DFT results

monoclinic WSc₂Te₅ in C2/m, No. 12 / r2SCAN+rVV10 / density 6.65 g/cm³ / energy above competing phases 123 meV/atom / cohesive energy 4.49 eV/atom / states at Fermi level 0.24 per eV per atom
cubic Re₃Ge in Pm3̄n, No. 223 / r²SCAN / net moment 0.00 μB per atom
orthorhombic Fe₃Ni₃O₈ in Imma, No. 74 / r2SCAN+U / density 5.44 g/cm³ / energy above competing phases 29 meV/atom / states at Fermi level 0.31 per eV per atom
orthorhombic ScFeCaO₄ in Pmc2₁, No. 26 / r2SCAN+U / energy of formation -2.97 eV per atom